| formula | space group | functional | remark | enthalpy of mixing ΔH_mix from the P4/mmm end members Ti3MoNi2 and Ti3ReNi2 [meV atom⁻¹] |
|---|---|---|---|---|
| Ti6ReMoNi4 | I4/mmm, no. 139 | optB88-vdW | doubtful: the cell and its end members may not have kept one structure | -4.769 |